Computed values

Q: What does hybrid DFT (HSE06) give for Tl5Br13 (F23)?
A: The calculated bandgap energy is 2.09 eV.

Task: estimate the hybrid DFT (HSE06) result for Li5CuAs2 (lithium copper arsenide) (P-6m2).
Answer: calculated bandgap energy 0.00 eV

Task: estimate the hybrid DFT (HSE06) result for KCuH2 (potassium copper hydride) (I4/mcm).
Answer: calculated bandgap energy 1.28 eV

Q: What does HSEsol give for TlCdBr3 (Pm-3m)?
A: The calculated bandgap energy is 1.89 eV.

Task: estimate the HSE06+D3 result for BiPb2O4Cl (P4mm).
Answer: calculated bandgap energy 1.28 eV

When Zn3As2 (tetragonal) is measured, the band gap is 0.93 eV (300 K).
Task: estimate the HSE06 with spin-orbit coupling result for Zn3As2 (P42/nmc).
Answer: calculated bandgap energy 0.20 eV

Q: What does DFT (r2SCAN) give for EuBeSi (europium beryllium silicide) (P6_3/mmc)?
A: The calculated bandgap energy is 0.00 eV.

Task: estimate the hybrid DFT (HSE06) result for rubidium tetrachloroplatinate (P4/mmm).
Answer: calculated bandgap energy 3.50 eV